DFT results

| crystal | symmetry | functional | calculated band gap Eg [eV] |
|---|---|---|---|
| CsBaCaH3S | I4mm | r2SCAN meta-GGA | 3.12 |
| ordered Hg0.25Zn2.75GaS4Cl | P-4 | evGW0 | 3.56 |
| Mg3In2AlP3Se2S | Pmn21 | r2SCAN meta-GGA | 2.26 |
| TlCu6Cd6Al5S18 | Cm | r2SCANh | 1.25 |
| CsScO2 | P63/mmc | HSE06 hybrid DFT | 3.80 |
| SrSnF6 | R-3 | G0W0 with spin-orbit coupling | 9.89 |
| Sr2AgAlAs2Se | P2/m | HSE06 hybrid DFT | 1.15 |
| CdAl2SnAs4 | I-4 | r2SCAN+rVV10 | 0.87 |
| GdSb17As6TeS35 | P1 | r2SCAN+rVV10 | 1.50 |
| Heusler Fe2TiSn | Fm-3m | r2SCAN+rVV10 | 0.00 |
| Lu11CuTa4O28 | P1 | r2SCANh | 1.85 |
| YbHf6O10N2 | P1 | r2SCANh | 1.33 |
| CsMg2RhTa3O11(OH) | P-1 | HSE06 hybrid DFT | 3.96 |
| OsC2O2I2 | P-1 | HSE06 hybrid DFT | 3.31 |
| Li11Mg2Ga5Al6O24 | P1 | r2SCAN meta-GGA | 4.07 |
| Cu11Hg6ZnSn5BTe24 | P1 | HSEsol | 0.53 |